Simulation summary

Crystal  Symmetry  Functional  Remark  ρ_calc [g/cm3]  experiment
YbPt3  Pm-3m  r2SCAN  -  18.7  -
LaPd2Sn2  P4/nmm  r2SCAN  -  8.59  -
SrYCuTeSe2  Cmcm  r2SCAN+rVV10  elastically unstable  5.48  -
La4YTe7  Cm  r2SCAN+rVV10  -  6.01  -
SrCoTeO5  C2/c  r2SCAN+U  elastically unstable  5.39  -
Ca2Ag3Au4  Fmmm  r2SCAN  -  10.8  -
Hf6Ir7Al16  Fm-3m  r2SCAN  -  10.3  -
vlasovite (Na2ZrSi4O11)  C2/c  r2SCAN  -  2.99  density 2.97 g/cm³ (vlasovite, natural mineral, specific gravity)
lacunar spinel GaNb4Se8  -  r2SCAN  -  6.17  -
GdScO3  R-3c  r2SCAN  -  6.58  GdScO3 (perovskite, Pnma): density 6.638 g/cm³ (from unit-cell volume)
CoMn2O6  Cmce  r2SCAN+U+rVV10  elastically unstable  4.68  -
ScCuSb2  P4/nmm  r2SCAN  -  6.97  -
Sr2Pt3AuSb4  P-4m2  r2SCAN  -  10  -
K3Gd(BO3)2  Pnnm  r2SCAN  -  3.61  -
Ba2Pt4Ga3Al  P-4m2  r2SCAN  elastically unstable  10.2  -
Ba2BiTe4  C2/m  r2SCAN+rVV10  elastically unstable  6.36  -
Ti3Sb2(PO4)6  R3  r2SCAN  -  3.41  -
Sc6Pd5Si  Cmmm  r2SCAN  -  6.42  -
CaYRh6B4  Pmmm  r2SCAN  -  8.38  -
K2OsF6  P-3m1  r2SCAN  -  4.79  -
LaAu7Zn5  Imm2  r2SCAN  elastically unstable  13.5  -
Zr3Pt2  P4/mbm  r2SCAN  elastically unstable  11.1  -
NiCu3  R-3m  r2SCAN  elastically unstable  9.27  -
Au4Ge  Cmmm  r2SCAN  -  15.4  -
CaPt2ZnSi  P4/nmm  r2SCAN  elastically unstable  9.76  -
Ga3Ge  Fm-3m  r2SCAN  elastically unstable  6.38  -
C3H16F7N  P63  r2SCAN+rVV10  -  1.45  -
Cr3C  Cmcm  r2SCAN  -  6.87  -
La2Pd3PtAs4  P-4m2  r2SCAN  -  9.19  -
NaY(BH4)4  C2221  r2SCAN  -  1.20  -
La3Co  Cmcm  r2SCAN  -  6.45  -
AgAl2O(BO3)2  C2  r2SCAN  -  3.20  -